DFT results

| Compound | Space group | Functional | net magnetic moment μ [μ_B/atom] |
|---|---|---|---|
| monoclinic NaLiCdSiSe$_4$ | Pc, #7 | r2SCAN+rVV10 | 0.00 |
| hexagonal Ti$_2$FeB$_6$ | P6/mmm, #191 | r2SCAN | 0.22 |
| triclinic LaNbO$_3$ | P1, #1 | r2SCAN | 0.00 |
| hexagonal Pd$_3$In | P6$_3$/mmc, #194 | r2SCAN | 0.00 |